Simulation summary

[harmonic transition-state theory on optB88-vdW//rev-vdW-DF2] *CH3NC(CH3)NCH2 + *O → *CH3NC(CH3)NCH + *OH on Ru(10-15) (remark: the same calculation in rev-vdW-DF2 missed its lab check on barriers): log10 of the forward rate constant in s⁻¹ (200 °C, per site at unit coverages) = -4.0, log10 of the forward rate constant in s⁻¹ (300 °C, per site at unit coverages) = -1.1, log10 of the forward rate constant in s⁻¹ (400 °C, per site at unit coverages) = 1.0, log10 of the backward rate constant in s⁻¹ (300 °C, per site at unit coverages) = 2.6